{"formula": "Si5Ge4Sn", "sg": "Imm2, no. 44", "case": "-1.2% uniaxial strain along [001]", "xc": "HSE06", "longest distance from Si to its first shell of neighbours [Å]": 2.540, "mean transverse strain [%]": 0.331}